Calculated properties

Q: What does rev-vdW-DF2 give for the bond scission of adsorbed Ti(CH₃)Br₃ that gives TiBr₃* and CH₃* on the Al-terminated (110) surface of Al₃Ti (remark: this method puts whole depositions too far uphill; the program warned about an electronic state)?
A: The reaction energy (each species adsorbed separately) is 0.28 eV.